DFT results

| compound | symmetry | system | method | ionisation energy [eV] |
|---|---|---|---|---|
| Rb2Te5 | C2/m | (110) surface, 6.7 Å film | HSE | 4.1 |
| HgSe | - | sheet | r²SCAN | 5.3 |
| TiSr2O3F2(100) surface | P4/nmm | t_film = 3.8 Å | HSE12s | 7.3 |
| SnNaBr3 | Cmc2_1 | two-dimensional (2D) nanosheet, 2-layer-thick film | HISS | 7.1 |